Simulation summary

Calculations on an Er₃Si₅ contact on Si (001), with interfacial Al with r2SCAN with HSE06 band edges (remark: this method failed its lab check; 4f levels left out) yield an electron barrier of 0.21 eV and a hole barrier of 0.91 eV. Calculations on a cubic BaMoO₃ (100)/rhombohedral TlSbTe₂ (10-14) junction with r2SCAN+rVV10 (remark: this method failed a lab check: work of separation) yield a work of separation of 0.88 J/m². Calculations on I41md NbP(101) on P-62m CaP(10-10) with r2SCAN+rVV10 with HSE06 band edges (remark: this method failed a lab check: a barrier's change between two metals on one substrate) yield an electron barrier of 0.12 eV and a hole barrier of 0.91 eV. Calculations on tetragonal CuAlSe₂ (110)/cubic BP (110) with r2SCAN+rVV10 with HSE06 band edges yield a valence offset (film less substrate) of -0.51 eV and a conduction offset (film less substrate) of -0.15 eV. Calculations on orthorhombic In₄Te₃ (100)/orthorhombic GeSe (100) with r2SCAN+rVV10 with HSE06 band edges yield a valence offset (film less substrate) of 0.89 eV and a conduction offset (film less substrate) of 0.02 eV. Calculations on CuPd (110) on top of bixbyite-type Y₂O₃ (110) with r2SCAN+rVV10 yield a spacing of 2.12 Å. Calculations on a tetragonal ZrO₂ (101)/rhombohedral Ca₂PI (0001) junction with r2SCAN+rVV10 yield a work of separation of 0.21 J/m², a shortest distance across of 3.14 Å and an interface dipole of 0.50 eV. Calculations on Im-3m W(110) on Pm-3m SrTiO3(110) with r2SCAN+rVV10 yield a shortest distance across of 2.02 Å and an interface dipole of 0.98 eV. With DFT-r2SCAN, we obtain for a RuB₂ contact on c-BN (110) an interface energy of 3.88 J/m². With r2SCAN+rVV10, we obtain for Mo (110)/monolayer WSSe (S side down) a unrelaxed work of separation of 1.588 J/m², a spacing of 2.375 Å, a work function of the contact of 4.681 eV and a change of vacuum level on adding the sheet of -0.788 eV. Calculations on hexagonal ZnO (11-20) with a tetragonal FePd (001) overlayer with r2SCAN+rVV10 with HSE06 band edges (remark: this method failed a lab check: a barrier's change between two metals on one substrate) yield an electron barrier of 0.04 eV and a hole barrier of 2.48 eV. Calculations on a tetragonal CdSnP₂ (101)/hexagonal Si₃N₄ (11-20) junction with r2SCAN+rVV10 yield a work of separation of 1.76 J/m², a shortest distance across of 1.74 Å and an interface dipole of -3.19 eV. With r2SCAN with HSE06 band edges, we obtain for Mn₃Mg/a-SiO₂ (remark: a learned potential made the glass; doubtful) a hole barrier of 5.764 eV. Calculations on an Y contact on β-Ga₂O₃ (100) with DFT-r2SCAN yield an interface energy of -8.21 J/m². Calculations on a PtSi contact on Si (001), with interfacial H with DFT-r2SCAN yield an interface energy of 0.81 J/m². With r2SCAN+rVV10, we obtain for a tetragonal ZrO₂ (001)/fcc Ni (100) junction (remark: this method missed its lab check) an electronic permittivity of the film along the normal of 4.69.